Computed values

A Ga atom (bonded to 4 O; 3.41 Å from the defect) at an O vacancy holding one H (charge +1; as H on metal; the missing O was bonded to 2 Ga and 2 Zn; nearest metals Zn at 1.6 Å, Zn at 2.2 Å, Ga at 2.3 Å, Ga at 2.6 Å and Ga at 3.5 Å) in amorphous InGaZnO4 (cooled at 3 K/ps) was studied in LAK on r²SCAN geometries (remark: such values missed their lab check; a learned potential made the glass), where its NQCC C_Q for Ga-71 equals 8.3 MHz.

Within DD-r²SCAN, Au on Si's site next to interstitial H in diamond cubic Si (Fd-3m) (net spin 2 μB at charge 0 and 1 μB at charge -1) (remark: the spin is unsure; other motions may carry the capture; one vibration describes it poorly; such barriers missed their lab check, and real ones can be far lower) is found to have a non-radiative hole-capture barrier by Marcus theory, starting from charge state -1 of 0.32 eV.

Within PBEsol + dilute-defect thermodynamics, Al on Pd's site in Pd2Al3 (P-3m1) (remark: not checked against measurements) is found to have an effective E_f of the defect in stoichiometric material at low T of 0.57 eV.

the gas-phase reaction e + AsCl₂(SH) → SH⁺ + AsCl₂ + 2e was studied in B2GP-PLYP-D3(BJ)//ωB97X-D3(BJ) (remark: not checked against measurements), where its minimum energy thermochemically required for the reaction at 0 K equals 12.74 eV.

Within rev-vdW-DF2, CCCHCCF on Al-terminated θ-CuAl₂(001) is found to have a closest C(ads)–Al(surf) contact of 2.00 Å, a maximum C-C bond length within the adsorbate of 1.43 Å, a C–H bond distance in the adsorbate of 1.09 Å and a C–F bond distance in the adsorbate of 1.40 Å.

the gas-phase ion-pair formation e⁻ + SiMe2Br2 → SiMe2Br⁺ + Br⁻ + e⁻ was studied in B2GP-PLYP-D3(BJ)//ωB97X-D3(BJ) (remark: not checked against measurements), where its minimum energy thermochemically required for the reaction at 0 K equals 7.52 eV.

the aqueous-phase reaction SiH₂(OH)-Si(SiH₃)(GeH₃)₂ + OH⁻ (Si–Si cleavage, SiGe cluster model) (3 additional explicit water molecules, 1 M etchant, direct pathway without adduct formation) was studied in LC-ωPBE-D3(BJ)/SMD//B3LYP-D4 (remark: this method missed its lab check), where its complexation free energy at 25 °C (reactant complex minus separated reactants) equals -8.0 kJ/mol, its Gibbs energy of activation Δ‡G at 25 °C for step 1 (silicon–oxygen bond formation, silicon–silicon bond cleavage and hydrogen transfer) referenced to the separated reactants equals 67.3 kJ/mol, its G_rel of the intermediate after bond scission and attachment of a new group to the center (25 °C, reference: separated reactants) equals -10.7 kJ/mol, its TS2 free energy referenced to the free reactants (H-transfer step, T = 25 °C) equals 1.7 kJ/mol and its Gibbs energy ΔG of the post-reactive complex relative to the reactants at infinite separation (25 °C) equals -79.3 kJ/mol.

The reaction Ru(C5H5)* + H2 → RuH* + CpH on amorphous SiO2 with 4.1 OH per nm², carrying the product of O-H* + RuCp2 → O-Ru(C5H5)* + CpH (1.45 nm² surface unit cell, gas-phase pressure of 10 Pa) was studied in transition-state theory on r²SCAN+rVV10 (remark: not checked against measurements; a lower path may exist; a structure isn't fully relaxed; one patch of a glass that a learned potential made; the precursor's own reaction is doubtful; the slab has a lower form), where its Arrhenius activation energy of the reaction from the adsorbed state at 250 °C equals 1.37 eV, its log10(A / s⁻¹) for the reaction from the adsorbed state at 250 °C equals 12.4, its log10 of the rate constant from the adsorbed state in s⁻¹ at 250 °C equals -0.8, its log10 of the reverse rate constant in s⁻¹ at 250 °C equals 4.9 and its log10 of the forward rate per site in s⁻¹ at 250 °C, ignoring the reverse reaction equals -8.0.

an isolated slab with 3 metal-atom layers built from bulk ferroelectric Pca21 HfO₂ in the (110) orientation (polar c axis, bare surfaces) was studied in r²SCAN+rVV10 (remark: the same calculation in HSE06 missed its lab check; it may have no barrier to the lower form; only metastable; the k-mesh can miss a band edge), where its depth of the bulk valence band maximum below the average of the two surface vacuum levels equals 5.95 eV.

Within HSE06 hybrid DFT, an O vacancy near the interface of amorphous Al₂O₃ on cubic bixbyite In₂O₃(001) (2.4 Å into the bixbyite In2O3 from interface 1, total charge +2, reaction: H in the O vacancy + H on a nearby anion → the vacancy + H2) (remark: one path at one site in one model; the reactants have a lower arrangement; not checked against measurements) is found to have an activation barrier in the forward direction of 0.73 eV and an energy of the final state relative to the initial state of 0.56 eV.

the second transition state in the aqueous oxidation of the Si-Si bond of SiF2-Si on an edge of a ten-atom cage cut from silicon and capped with H, as on a (100) face (a cluster model of silicon) by peracetic acid (3 further explicit waters, etchant at 1 mol/L, multistep oxidation; at this point: Si-O forms, Si-Si breaks, O-O breaks and H transfer) was studied in B3LYP-D4/C-PCM, where its Si–Si distance to the leaving group equals 2.444 Å and its magnitude of the imaginary frequency ν‡ equals 435 cm^-1.

Within TASK on r²SCAN+rVV10 geometries, 2H-WSe₂ (P63/mmc) substitutionally doped with tantalum to 5.0×10²⁰ cm⁻³ (3.12% of the tungsten sites) (layered bulk crystal, periodic neutral dopants, pristine r2SCAN+rVV10 cell, no SOC) (remark: not checked against measurements) is found to have an impurity scattering potential for holes (rms matrix element times cell volume) at q = 0.95 Å⁻¹ and 0.27 eV from the valence band edge of 49 eV Å³.

Within HSE06 hybrid DFT, F on C's site in C (Fd-3m) (in its lowest form at each charge) is found to have an Ω_rel for q = +1 with EF at the valence-band maximum of 6.2 Å³, a relaxation volume (charge state +1, electron reservoir at the CBM) of 7.0 Å³, a min. slope of formation energy vs. (001) biaxial tensile strain across orientational variants of the defect, q = +1, EF = VBM of -338 meV/%, a largest (most positive) strain derivative of the formation energy among defect orientations, (001) biaxial tension, charge state +1, Fermi level at the valence band maximum of -279 meV/%, a minimum ∂E_form/∂ε over orientations, uniaxial tension along [110] with lateral relaxation, charge state +1, Fermi level at Ev of -183 meV/% and a max ∂E_form/∂ε for [110] uniaxial stress, tension positive, maximum taken over orientations, charge state q = +1, εF = VBM of -129 meV/%.

Within ωB97M-V//ωB97X-D3(BJ), gaseous IrOCl3⁻ (anion of: trichlorooxoiridium) (remark: a ground state's spin is unsure) is found to have a ground-state spin multiplicity (2S + 1) of 2.

Within HSE06 hybrid DFT, an interstitial H atom adjacent to a Ge vacancy defect in quartz-type GeO₂ (charge-state-specific ground-state geometry) (remark: not checked against measurements) is found to have an Ω_rel for q = -1 with EF at the valence-band maximum of -12.9 Å³, a relaxation volume (charge state -1, electron reservoir at the CBM) of -21.8 Å³, a formation energy shift per percent of tensile biaxial (001) strain, q = -1, at EF = EV of 95 meV/%, a minimum ∂E_form/∂ε over orientations, uniaxial tension along [100] with lateral relaxation, charge state -1, Fermi level at Ev of -22 meV/% and a max ∂E_form/∂ε for [100] uniaxial stress, tension positive, maximum taken over orientations, charge state q = -1, εF = VBM of 117 meV/%.

Within PBEsol ΔSCF on r²SCAN+rVV10 geometries, a C atom (bonded to 3 H and N; one of 6 alike) of intact adsorbed HfCp(NMe2)3 on bare NiAl(110) (coverage 1.08 per nm²) (remark: not checked against measurements; the hole is probably overscreened in this small cell) is found to have a C 1s core-level shift relative to C bonded to 3 H and N in gas-phase HfCp(NMe2)3, with the work function of the adsorbate-free surface added of -0.22 eV.

a short-circuited capacitor of tetragonal P4mm KNbO₃(001) with Ir-terminated IrAl(001) electrodes (17-cation-layer film, NbO₂ termination, CsCl-structured IrAl strained to the film lattice, abrupt monodomain model) was studied in r²SCAN+rVV10 (remark: the same calculation in HSE06 missed its lab check; the electrode is strained by up to 6.1%; sensitive to the k-mesh; carriers spilled into the film in r2SCAN+rVV10, so barriers and fields reflect a pinned band edge, not the interface), where its conduction-band offset from the electrode Fermi level (P away from the interface) equals 0.12 eV, its electron barrier Φe at the interface with positive bound polarization charge equals -0.53 eV, its hole Schottky barrier height with polarization pointing away from the interface equals 1.86 eV and its p-type SBH (polarization into the interface) equals 2.51 eV.

An O atom (neighbours Ga at 1.92 Å (which has 4 O), In at 2.12 Å (5 O), In at 2.15 Å (5 O); 2.53 Å from the defect) at an O vacancy (charge 0; the missing O was bonded to 3 Ga; nearest metals Ga at 1.5 Å, Ga at 1.7 Å, Ga at 2.5 Å, In at 3.0 Å and Ga at 3.3 Å) in amorphous In-Ga-O with In:Ga = 1:1 (1 eV broadening, energies calibrated against the measured ZnO peak) was studied in LAK with a full core hole on r²SCAN geometries (remark: such values missed their lab check; a learned potential made the glass), where its O K-edge XANES onset energy at σ = 0.25 Mb equals 530.89 eV, its center of gravity of the O K-edge absorption from 528 to 548 eV equals 538.39 eV, its 1st peak energy in O K-XANES (of 4 peaks) equals 533.0 eV, its O K-edge absorption peak energy (2nd of 4 peaks) equals 535.8 eV, its energy position of peak 3 of 4 in the O K-edge absorption spectrum equals 538.1 eV and its O K-edge NEXAFS peak position (4th of 4) equals 542.9 eV.

the Σ3 (110) twist grain boundary in CsCl-type IrAl was studied in r2SCAN meta-GGA, where its shortest Al-Al contact equals 2.69 Å, its shortest Al–Ir interatomic distance equals 2.53 Å and its shortest Ir-Ir contact equals 2.74 Å.

H₃PO₄-promoted aqueous Ge-Ge hydrolysis in germanium modeled as the Ge(GeH₃)(OH)₂-GeH₃ cluster (3 additional explicit water molecules, 1 M etchant, direct pathway without adduct formation) was studied in PBE0-D3(BJ)/SMD//B3LYP-D4 (remark: this method missed its lab check; ωB97M-V's barriers for Ge and SiGe are far above those from measured etch rates), where its Gibbs free energy of activation ΔG‡ at 25 °C for the greatest climb from the reactants or any previously reached minimum equals 131.7 kJ/mol and its log10 of the pseudo-first-order Eyring rate constant per bond in s⁻¹ at 25 °C and 1 mol/L etchant equals -10.3.

the dipolar dissociation (DD) of an isolated SiF₃(OAc) molecule by electron impact to give SiF₃⁻ and isomerized OAc⁺ was studied in r²SCAN-D4//ωB97X-D3(BJ) (remark: not checked against measurements), where its minimum energy thermochemically required for the reaction at 0 K equals 10.76 eV.

The band of the bend of OH bonded to two Al (the 2nd highest in wavenumber of 3 such; 2 modes per cell) at the reacting site before the step O-H* + SiMe2(NMe2)2 → O-SiMe2(NMe2)* + HNMe2 on hydroxyl-covered (0001) face of alpha-Al₂O₃ with 15.3 bridged OH groups/nm² (supercell cross-section 1.4 nm²) was studied in DFT (PBEsol) (remark: not checked against measurements; less sure, as it couples to atoms that were held; rough, from few k-points), where its per-cell infrared absorption intensity summed over x and y in the surface plane equals 320 km/mol.

Within PBEsol ΔSCF on HSE06 geometries, a Si atom (bonded to 4 O at 1.58 to 1.74 Å; 2.3 Å from the defect's centre; 2.4 Å into the amorphous SiO2 from the interface) at interstitial H (charge +1; 1.3 Å into the amorphous SiO2 from the interface) in a stack of SiO₂ film on the Si(110) substrate (remark: atoms' shifts narrowly missed their lab check; one small model of the interface; the frozen core made Si's shifts 12% too large in test molecules; includes this model's interface dipole) is found to have a Si 2p XPS chemical shift from the mean binding energy inside the defect-free silicon of 4.43 eV, a Si 2p initial-state shift with respect to the average binding energy in the interior of the silicon without the defect of 2.47 eV and a final-state component of the Si 2p CLS (vs. defect-free Si interior average) of 1.96 eV.

Within HISS, an interstitial Mo atom in GaN (gallium nitride) (overall spin moment 2 μB when the defect charge is +2, 1 μB when it is +1) (remark: this method missed its lab check) is found to have an ε(+1/+2) − Ev of 2.86 eV and an Ec − ε(+1/+2) of 1.20 eV.